Simulation summary

Q: What does HSE06 give for the complex formed by an antimony substitutional and a sulfur substitutional in c-Si (total magnetization (μB): 0 for q = +1, 1 for q = 0) (remark: it has rearranged away from the named sites; depends on the cell's size; from an extrapolated curve; such barriers missed their lab check, and real ones can be far lower)?
A: The classical capture barrier from the configuration-coordinate curves (electron capture at charge +1) is 0.02 eV.

Q: What does HISS give for gallium on the phosphorus site in zinc-blende GaP (space group F-43m, No. 216) (total magnetization (μB): 2 for q = 0, 1 for q = -1) (remark: the spin is unsure; the carrier changes its orbital on the way; from an extrapolated curve; such barriers missed their lab check, and real ones can be far lower)?
A: The classical capture barrier from the configuration-coordinate curves (electron capture at charge 0) is 0.82 eV and the classical capture barrier from the configuration-coordinate curves (hole capture at charge -1) is 0.57 eV.